When MgPb2SSe2 (P-3m1) is calculated with r²SCAN, the calculated widest gap near the Fermi level is 0.836 eV and the calculated gap between filled and empty levels is 0.836 eV. We ran PBEsol on OsSe2 (Pnnm) and found that its lattice constant a is 4.843 Å, its lattice constant b is 5.956 Å, its lattice constant c is 3.800 Å, its density is 10.55 g/cm³, its mean distance to the nearest neighbour is 2.449 Å and its shortest distance between two atoms is 2.449 Å. We ran LDA on the (110) surface of MgIn (P4/mmm) (9.3 Å film) and found that its density of states within about 0.2 eV of the Fermi level is 0.437 states/eV per atom. When NiAuSn8 (C222) is calculated with LDA, the energy of formation is -0.14 eV per atom.